Calculated properties

Formula; Symmetry; Case; Method; Remark; Isotropic HFCC of magnesium-25 [MHz]; ²⁵Mg axial hyperfine parameter b (A∥ = a + 2b) [MHz]
MgO; Fm-3m; point defect Mn_{Mg}, charge 0, spin 5/2, about Oh symmetry, nucleus: Mg with 6 O at 2.06 to 2.11 Å, 4.22 Å from the atom with the most spin, mean of 6 alike; HSE; the isotropic part lacks core polarization; -0.40; -0.09
polar orthorhombic HfO2; Pca2_1; Mg_{Hf}-H_{i} pair, charge 0, spin 1/2, about C1 symmetry, nucleus: Mg with 7 O at 2.05 to 2.41 Å and 1 H at 2.16 Å, part of the defect, 2.1 Å from the atom with the most spin; HSE; "this charge is never the stable one; the electron may be partly the host's own; the isotropic part lacks core polarization"; 2.81; -0.24
alpha-Al2O3; -; C_{O}-Mg_{Al} pair, charge 0, spin 1/2, about C1 symmetry, nucleus: Mg with 5 O at 1.94 to 2.17 Å, part of the defect, 2.44 Å from the atom with the most spin; PBEsol on HSE06 geometries; the isotropic part lacks core polarization; -2.40; -0.88
α-GaN; -; Fe_{Ga}-Mg_{Ga} pair, charge -1, spin 5/2, about Cs symmetry, nucleus: Mg with 4 N at 2.03 to 2.05 Å, part of the defect, 3.16 Å from the atom with the most spin; DD-PBE0 on HSE06 geometries; the isotropic part lacks core polarization; -0.38; -0.16
anatase (TiO2); -; Mg_{Ti}-N_{O} pair, charge 0, spin 1/2, about Cs symmetry, nucleus: Mg with 5 O at 1.95 to 2.09 Å, part of the defect, 2.71 Å from the atom with the most spin; r²SCAN on HSE06 geometries; the isotropic part lacks core polarization; 0.01; -0.14
cubic diamond (C); -; As_{C}-Mg_{C} pair, charge 0, spin 1/2, about C3v symmetry, nucleus: Mg with 9 C at 1.82 to 2.19 Å and 1 As at 2.19 Å, part of the defect, 2.19 Å from the atom with the most spin; HSE; the isotropic part lacks core polarization; -35.7; -0.09
InGaZnO4; P2/m; Li_{Zn}-Mg_{Zn} pair, Ga and Zn ordered in rows, charge 0, spin 1/2, about C1 symmetry, nucleus: Mg with 5 O at 1.97 to 2.17 Å, part of the defect, 4.1 Å from the atom with the most spin; r²SCAN on HSE06 geometries; the isotropic part lacks core polarization; 0.21; -0.07
tetragonal SrTiO3; I4/mcm; F on O's site next to Mg on Ti's site, charge 0, spin 1/2, on the O site with 4 Sr and 2 Ti at a mean 2.49 Å, about C1 symmetry, nucleus: Mg with 5 O at 1.99 to 2.04 Å and 1 F at 2.02 Å, part of the defect, 2.04 Å from the atom with the most spin; r²SCAN on HSE06 geometries; "this charge is never the stable one; some of the distortion may be the host's own; the isotropic part lacks core polarization"; 1.95; -0.18